First-principles data

According to r²SCAN, ScAuGe (P63mc) has a product of resistivity and electron mean free path along the least favourable axis of 161 ×10⁻¹⁶ Ω m².

At the r²SCAN level, Ca2Cu3Si (Cm) shows a DOS at E$_F$ of 0.44 per eV per atom.

At the r2SCAN+rVV10 shifted to the HSE06 gap level, monoclinic C$_8$H$_4$O$_4$Sn (C2) shows a photon energy at which the direct absorption coefficient reaches 1 μm⁻¹ of 3.46 eV, a calculated optical absorption onset relative to E$_g$ of 0.04 eV, a photon energy at which the direct absorption coefficient reaches 10 μm⁻¹ of 4.39 eV, an absorption coefficient at 589 nm from direct transitions of 0.00 per μm and a maximum theoretical PV efficiency for a 0.5-micrometer-thick absorber (direct absorption only) of 1.2 %.

At the r2SCAN+U level, RuCrO4 (Cmmm) shows an unscreened free-carrier plasma energy ħω_p of 2.61 eV, a minimum principal-axis bare plasma energy ħω_p,min of 2.36 eV, a lowest-energy plasmon of 11.39 eV, a fraction of incident sunlight absorbed by an opaque specimen of 69 %, a VLT (10 nm film) of 62 % and a hyperbolic window width of 0.00 eV.